Calculations on Ca<sub>3</sub>Zr<sub>3</sub>In<sub>2</sub>C<sub>2</sub> [P-4m2, No. 115] with MACE-MPA-0 (machine-learned potential) (remark: without LO-TO splitting) yield a maximum zone-center phonon frequency (no LO-TO splitting) of 449 cm⁻¹. Calculations on Ru<sub>5</sub>Ir [P-6m2, No. 187] with PBEsol yield a volume per atom of 13.4 Å³/atom.